Calculated properties

amorphous oxide of In and Zn in the atomic ratio 2:1, O atom (bonded to 3 In and 1 Zn; 3.31 Å from the defect) at an O vacancy with one H 2.5 Å away (charge -1; as H on metal; the missing O was bonded to 4 In; the metals nearest to the vacant site are In at 1.6 Å, In at 1.9 Å, In at 2.4 Å, In at 2.6 Å and Zn at 3.6 Å) / DFT-r2SCAN (remark: not checked against measurements; a learned potential made the glass; it may ionize in a larger cell; metals trap two of the electrons, and in HSE06 such forms are almost never as stable as charge +1; without the cell's charged background, about 0.2 eV higher per unit of positive charge; with the core hole its sign may differ) / O 1s XPS binding energy shift (initial-state approximation) referenced to the mean of all O sites in the defect-free film: -0.29 eV / change in the atom's initial-state O 1s binding energy on introducing the defect: -0.06 eV
amorphous In-Ga oxide (In:Ga = 1:2), O atom (neighbours Ga at 1.84 Å (which has 4 O), Ga at 1.90 Å (5 O), Ga at 1.98 Å (5 O); 2.42 Å from the defect) at an O vacancy with two H 3.5 and 4.1 Å away (charge 0; as two H on metals; the missing O was bonded to 1 In and 2 Ga; the metals nearest to the vacant site are Ga at 2.0 Å, In at 2.0 Å, Ga at 2.3 Å, In at 3.0 Å and In at 3.5 Å) / DFT-r2SCAN (remark: not checked against measurements; a learned potential made the glass; with the core hole its sign may differ) / O 1s XPS binding energy shift (initial-state approximation) referenced to the mean of all O sites in the defect-free film: -0.53 eV / change in the atom's initial-state O 1s binding energy on introducing the defect: -1.29 eV
amorphous oxide of Ga and Zn in the atomic ratio 1:5, O atom (bonded to 1 Ga and 3 Zn; 3.38 Å from the defect) at an O vacancy (charge 0; the missing O was bonded to 1 Ga and 3 Zn; nearest metals Ga at 1.5 Å, Zn at 1.6 Å, Zn at 2.7 Å, Zn at 2.8 Å and Zn at 3.1 Å) / DFT-r2SCAN (remark: not checked against measurements; a learned potential made the glass; with the core hole its sign may differ) / O 1s XPS binding energy shift (initial-state approximation) referenced to the mean of all O sites in the defect-free film: 0.37 eV / change in the atom's initial-state O 1s binding energy on introducing the defect: -0.15 eV
a-In–Ga–Zn–O with cation ratio In:Ga:Zn = 1:3:2, O atom (bonded to 2 Ga and 2 Zn; 2.99 Å from the defect) at an O vacancy with one H 2.1 Å away (charge -1; as H on metal; the missing O was bonded to 1 In, 1 Ga and 1 Zn; the metals nearest to the vacant site are Zn at 1.5 Å, Ga at 1.6 Å, In at 2.4 Å, Ga at 3.1 Å and Zn at 3.3 Å) / DFT-r2SCAN (remark: not checked against measurements; a learned potential made the glass; the structure isn't a minimum in HSE06; metals trap two of the electrons, and in HSE06 such forms are almost never as stable as charge +1; without the cell's charged background, about 0.2 eV higher per unit of positive charge; with the core hole its sign may differ) / O 1s XPS binding energy shift (initial-state approximation) referenced to the mean of all O sites in the defect-free film: 0.42 eV / change in the atom's initial-state O 1s binding energy on introducing the defect: -0.18 eV
a-In–Ga–Zn–O with cation ratio In:Ga:Zn = 1:4:1, O atom (bonded to 2 In and 1 Ga; 3.67 Å from the defect) at interstitial H (charge -1; as a hydroxyl; nearest metals Ga at 2.5 Å, Ga at 2.7 Å, In at 2.7 Å, In at 2.7 Å and Zn at 2.8 Å) / DFT-r2SCAN (remark: not checked against measurements; a learned potential made the glass; metals trap two of the electrons, and in HSE06 such forms are almost never as stable as charge +1; includes a lasting rearrangement of the glass; without the cell's charged background, about 0.2 eV higher per unit of positive charge; with the core hole its sign may differ) / O 1s XPS binding energy shift (initial-state approximation) referenced to the mean of all O sites in the defect-free film: 0.03 eV / change in the atom's initial-state O 1s binding energy on introducing the defect: 0.15 eV
amorphous In-Ga oxide (In:Ga = 1:5), O atom (bonded to 2 In and 1 Ga; 3.68 Å from the defect) at an O vacancy holding one H (charge -1; as H on metal; the missing O was bonded to 1 In and 2 Ga; nearest metals Ga at 1.8 Å, In at 2.1 Å, Ga at 2.1 Å, Ga at 3.4 Å and Ga at 3.6 Å) / DFT-r2SCAN (remark: not checked against measurements; a learned potential made the glass; metals trap two of the electrons, and in HSE06 such forms are almost never as stable as charge +1; without the cell's charged background, about 0.2 eV higher per unit of positive charge; with the core hole its sign may differ) / O 1s XPS binding energy shift (initial-state approximation) referenced to the mean of all O sites in the defect-free film: -0.68 eV / change in the atom's initial-state O 1s binding energy on introducing the defect: -0.24 eV
a-In–Ga–Zn–O with cation ratio In:Ga:Zn = 1:2:1, O atom (bonded to 1 In and 2 Ga; 3.64 Å from the defect) at interstitial H (charge +1; as a hydroxyl; nearest metals Ga at 2.4 Å, Ga at 2.8 Å, Ga at 2.8 Å, Zn at 2.8 Å and Ga at 2.9 Å) / DFT-r2SCAN (remark: not checked against measurements; a learned potential made the glass; includes a lasting rearrangement of the glass; without the cell's charged background, about 0.2 eV higher per unit of positive charge; with the core hole its sign may differ) / O 1s XPS binding energy shift (initial-state approximation) referenced to the mean of all O sites in the defect-free film: 0.04 eV / change in the atom's initial-state O 1s binding energy on introducing the defect: 0.12 eV
amorphous In-Ga-Zn oxide (In:Ga:Zn = 5:1:3), O atom (neighbours Zn at 1.97 Å (which has 4 O), In at 2.18 Å (5 O), In at 2.20 Å (6 O), In at 2.25 Å (6 O)), defect-free, quenched sample 5 / DFT-r2SCAN (remark: not checked against measurements; a learned potential made the glass) / O 1s XPS binding energy shift (initial-state approximation) referenced to the mean of all O sites in the defect-free film: -0.08 eV
amorphous oxide of Ga and Zn in the atomic ratio 1:1, O atom (bonded to 2 Ga and 1 Zn; 2.44 Å from the defect) at an O vacancy (charge +2; the missing O was bonded to 1 Ga and 3 Zn; nearest metals Ga at 2.1 Å, Zn at 2.2 Å, Zn at 2.3 Å, Zn at 2.4 Å and Zn at 3.7 Å) / DFT-r2SCAN (remark: not checked against measurements; a learned potential made the glass; without the cell's charged background, about 0.2 eV higher per unit of positive charge; with the core hole its sign may differ) / O 1s XPS binding energy shift (initial-state approximation) referenced to the mean of all O sites in the defect-free film: 0.14 eV / change in the atom's initial-state O 1s binding energy on introducing the defect: 0.88 eV
low-density amorphous InGaZnO4 (4.75 g/cm³), O atom (bonded to 1 Ga and 2 Zn; 3.12 Å from the defect) at two interstitial H from a split H2 (charge 0; as one H on metal and a hydroxyl; the metals nearest to either H are Zn at 1.6 Å, Ga at 2.5 Å, Zn at 2.5 Å, Ga at 3.2 Å and In at 3.7 Å) / DFT-r2SCAN (remark: not checked against measurements; a learned potential made the glass; with the core hole its sign may differ) / O 1s XPS binding energy shift (initial-state approximation) referenced to the mean of all O sites in the defect-free film: -0.24 eV / change in the atom's initial-state O 1s binding energy on introducing the defect: -0.16 eV
a-In–Ga–Zn–O with cation ratio In:Ga:Zn = 2:1:1, O atom (bonded to 3 In and 1 Ga; 3.22 Å from the defect) at an O vacancy (charge 0; the missing O was bonded to 3 In and 1 Zn; nearest metals In at 1.8 Å, Zn at 2.1 Å, In at 2.3 Å, In at 2.3 Å and Ga at 3.3 Å) / DFT-r2SCAN (remark: not checked against measurements; a learned potential made the glass; with the core hole its sign may differ) / O 1s XPS binding energy shift (initial-state approximation) referenced to the mean of all O sites in the defect-free film: 0.10 eV / change in the atom's initial-state O 1s binding energy on introducing the defect: 0.20 eV
a-In–Ga–Zn–O with cation ratio In:Ga:Zn = 2:1:2, O atom (bonded to 1 In, 2 Ga and 1 Zn; 2.92 Å from the defect) at an O vacancy holding one H (charge +1; as H on metal; the missing O was bonded to 1 In, 1 Ga and 1 Zn; nearest metals Ga at 1.7 Å, In at 2.3 Å, Zn at 2.4 Å, In at 3.3 Å and Zn at 3.3 Å) / DFT-r2SCAN (remark: not checked against measurements; a learned potential made the glass; without the cell's charged background, about 0.2 eV higher per unit of positive charge; with the core hole its sign may differ) / O 1s XPS binding energy shift (initial-state approximation) referenced to the mean of all O sites in the defect-free film: 0.79 eV / change in the atom's initial-state O 1s binding energy on introducing the defect: -0.05 eV